Computed values

Task: estimate the B2GP-PLYP-D3(BJ)//ωB97X-D3(BJ) result for gaseous SeBr3 (name: selenium tribromide) (remark: not checked against measurements).
Answer: vertical ionization energy 8.86 eV, adiabatic ionization energy 7.87 eV, vertical electron affinity 3.02 eV, adiabatic electron affinity 3.90 eV and anion vertical detachment energy 4.14 eV

Task: estimate the ωB97M-V/SMD//B3LYP-D4 result for the aqueous cleavage of the Si-H bond of Si-H at a corner of a ten-atom cage cut from silicon and capped with H, as on a (111) face (a cluster model of silicon) by water (extra explicit H2O: 3, medium: pure water, mechanism: associative) (remark: this method missed its lab check).
Answer: gas-phase electronic part of the Gibbs energy barrier at 25 °C 145.0 kJ/mol, continuum solvation part of the Gibbs energy barrier at 25 °C -34.8 kJ/mol, zero-point part of the Gibbs energy barrier at 25 °C -9.0 kJ/mol, thermal enthalpy part of the Gibbs energy barrier at 25 °C -1.3 kJ/mol and entropic (-TΔS) part of the Gibbs energy barrier at 25 °C 48.6 kJ/mol

Task: estimate the LDA result for perovskite NdAlO3 (stress-free, space group R-3c, pseudocubic axes a ≤ b ≤ c, single domain at 0 K and fixed strain) (remark: functionals give different space groups).
Answer: static permittivity along a 22.6, static permittivity along b 22.7 and static permittivity along c 22.7

Task: estimate the a collision-limit estimate on CCSD(T)//PBE0-D3(BJ) result for the gas-phase reaction TiF3Cl → TiF3 + Cl (remark: not checked against measurements).
Answer: log10 of an upper bound on the high-pressure rate constant in s⁻¹ (200 °C) -25.8, log10 of an upper bound on the high-pressure rate constant in s⁻¹ (300 °C) -18.4 and log10 of an upper bound on the high-pressure rate constant in s⁻¹ (400 °C) -13.2

Task: estimate the r2SCAN ΔSCF result for an O atom (of a hydroxyl; neighbours Zn at 2.02 Å (which has 4 O), In at 2.09 Å (5 O); H at 0.982 Å; 0.98 Å from the defect) at interstitial H (charge -1; as a hydroxyl; nearest metals Zn at 2.4 Å, In at 2.6 Å, In at 2.6 Å, In at 2.9 Å and Zn at 3.2 Å) in a-InGaZnO4 (low density, 4.75 g/cc) (remark: a learned potential made the glass; it may ionize in a larger cell; metals trap two of the electrons, and in HSE06 such forms are almost never as stable as charge +1; without the cell's charged background, about 0.2 eV higher per unit of positive charge).
Answer: core-level O 1s binding-energy shift (relative to its element's mean in the defect-free film) 1.08 eV

Q: What does r2SCAN + Landauer transport give for Al at the (10-12)[1-210] symmetric tilt grain boundary in hcp Ru (substituted for Ru, areal solute concentration 5.84 atoms/nm²) (remark: this method missed its lab check on pure metals' clean boundaries; may not be converged)?
A: The specific resistance added to the clean boundary's is 0.171 fΩ m², the specific resistance is 0.715 fΩ m², the mean electron reflection probability is 55.5 % and the Landauer conductance per area is 0.7754 ×10¹⁵ S/m².

Task: estimate the HSE06 ΔSCF on r2SCAN geometries result for the point defect Cl_N in wurtzite aluminum nitride (charge 0, atom: Al with 4 N at 1.89 to 2.06 Å, 1 Cl at 2.12 Å and 3 Al at 2.58 Å, 2.1 Å from the defect) (remark: such values missed their lab check, which had only other elements).
Answer: core-level Al 2p binding-energy shift (relative to the perfect crystal) 0.07 eV

Task: estimate the r2SCAN result for an O atom (bonded to 2 In, 1 Ga and 1 Zn; to 1 In, 1 Ga and 1 Zn without the defect; 3.30 Å from the defect) at interstitial H (charge -1; as H on metal; nearest metals Zn at 1.6 Å, In at 2.1 Å, Ga at 2.7 Å, In at 2.8 Å and In at 3.3 Å) in amorphous In-Ga-Zn-O (In:Ga:Zn = 2:2:1) (remark: not checked against measurements; a learned potential made the glass; usually not the lowest form at this charge; includes a lasting rearrangement of the glass; without the cell's charged background, about 0.2 eV higher per unit of positive charge; with the core hole its sign may differ).
Answer: initial-state O 1s binding-energy shift (relative to its element's mean in the defect-free film) 0.35 eV and initial-state O 1s binding-energy shift (relative to the same atom without the defect) 0.26 eV

Task: estimate the DD-r2SCAN result for the point defect N_i in zincite (zinc(II) oxide) (lowest formation energy configuration for each q) (remark: not checked against measurements).
Answer: lowest principal value of the elastic dipole (positive if it expands the crystal) (charge +1, Fermi level at the valence band top) 12.9 eV, middle principal value of the elastic dipole (positive if it expands the crystal) (charge +1, Fermi level at the valence band top) 13.7 eV and highest principal value of the elastic dipole (positive if it expands the crystal) (charge +1, Fermi level at the valence band top) 16.6 eV

Q: What does r2SCAN-D4/SMD//B3LYP-D4 give for the aqueous cleavage of the Si-Si bond of Si(SiH3)(CH3)(OH)-SiH3 (a cluster model of silicon with carbon) by HF (3 additional explicit water molecules, 1 M etchant, associative mechanism) (remark: this method missed its lab check)?
A: The Gibbs energy of the reactant complex relative to the separated reactants (25 °C) is 16.0 kJ/mol, the Gibbs energy of the first transition state relative to the separated reactants (Si-F forms and 2 H transfers, 25 °C) is 69.7 kJ/mol, the Gibbs energy of the intermediate relative to the separated reactants (adduct, 25 °C) is 65.0 kJ/mol, the Gibbs energy of the second transition state relative to the separated reactants (Si-Si breaks and 2 H transfers, 25 °C) is 87.3 kJ/mol and the Gibbs energy of the product complex relative to the separated reactants (25 °C) is -93.4 kJ/mol.

Task: estimate the LAK on r2SCAN geometries result for an O atom (neighbours Ga at 1.81 Å (which has 3 O), Zn at 2.00 Å (5 O), Ga at 2.06 Å (5 O); 3.2 Å from the defect) at an O vacancy holding one H (charge 0; as H on metal; the missing O was bonded to 3 Ga; nearest metals Ga at 1.8 Å, Ga at 2.0 Å, Ga at 2.3 Å, In at 2.9 Å and Zn at 3.1 Å) in amorphous In-Ga-Zn-O (In:Ga:Zn = 1:4:1) (remark: not checked against measurements; a learned potential made the glass; the structure isn't a minimum in HSE06; this form is never the stable one in HSE06).
Answer: isotropic ¹⁷O hyperfine coupling -60.5 MHz, principal ¹⁷O hyperfine value (smallest in size) -42.5 MHz, principal ¹⁷O hyperfine value (middle in size) -42.9 MHz and principal ¹⁷O hyperfine value (largest in size) -96.2 MHz

Q: What does scalar-relativistic r2SCAN give for an isolated pair of neutral Cu and Tc atoms (lowest electronic state found, the interaction energy over the bare nuclei's repulsion) (remark: not checked against measurements)?
A: The screening function (0.3 Å apart) is 0.133, the screening function (0.35 Å apart) is 0.104, the screening function (0.4 Å apart) is 0.0827, the screening function (0.45 Å apart) is 0.0663, the screening function (0.5 Å apart) is 0.0542 and the screening function (0.6 Å apart) is 0.0346.

Task: estimate the rev-vdW-DF2 result for the step in which adsorbed NH3 and adsorbed F react to give adsorbed NH2 and adsorbed HF on Ir(111).
Answer: N-H distance in the transition state (breaking bond) 1.88 Å, H-F distance in the transition state (forming bond) 0.96 Å, magnitude of the transition state's imaginary frequency (rigid slab) 242 cm-1, net Bader charge on the adsorbate in the transition state -0.30 e and zero-point correction to the forward barrier -0.11 eV

Q: What does transition-state theory on ωB97M-V//r2SCAN+rVV10 give for the reaction O-H* + HfCp(NMe2)3 → O-Hf(C5H5)(NMe2)2* + HNMe2 (HfCp(NMe2)3 = (cyclopentadienyl)tris(dimethylamido)hafnium) at a full inhibitor layer of trimethoxy(phenyl)silane (bound by SiPh(OMe)3 + H* → SiC8H11O2* + CH4O; 2.1 per nm²) on amorphous SiO2 with 4.1 OH per nm² (1.45 nm² cell, gas at 10 Pa) (remark: not checked against measurements; an unconfirmed saddle; one patch of a glass that a learned potential made; the slab has a lower form; with estimated vibrations)?
A: The Arrhenius activation energy of the reaction from the adsorbed state (250 °C) is 0.72 eV, the log10 of the rate constant of the reaction from the adsorbed state in s⁻¹ (250 °C) is 1.7, the log10 of the reverse rate constant in s⁻¹ (250 °C) is 8.9 and the log10 of the reaction probability per collision (250 °C) is -10.1.

Task: estimate the CCSD(T)//ωB97X-D3(BJ) result for the Rh(SiH3)⁻ + CO channel of dissociative attachment to Rh(SiH3)(CO) in the gas phase (remark: not checked against measurements; some of this molecule's thresholds have a large triples correction).
Answer: thermochemical threshold energy at 0 K 0.69 eV

Task: estimate the vdW-DF2 result for iPrOH adsorbed on Mo(110), with half a layer of O in threefold hollows (2×1) (0.89 intact molecules per nm²) (remark: not checked against measurements).
Answer: adsorption energy (negative if bound) -0.86 eV